| formula | space group | system | theory | result |
|---|---|---|---|---|
| Pd2Ge3 | Pnma | (001) surface, 9.5 Å film | optB88-vdW | mean density of states in a window of roughly ±0.2 eV centred on EF 0.345 states/eV per atom |
| CoFe | Pm-3m | (110) surface, 5.9 Å film | PBEsol | mean density of states in a window of roughly ±0.2 eV centred on EF 0.735 states/eV per atom; spin polarization near the Fermi level -61.77 %; largest local spin magnetic moment μ_spin 2.834 μ_B |
| Mg2IrZn2 | No. 15 | (100)-oriented surface, slab thickness = 9.1 Å | r²SCAN | mean density of states in a window of roughly ±0.2 eV centred on EF 0.399 states/eV per atom |
| TaNb2Si6 | No. 21 | - | MS-B86bl | mean density of states in a window of roughly ±0.2 eV centred on EF 0.362 states/eV per atom |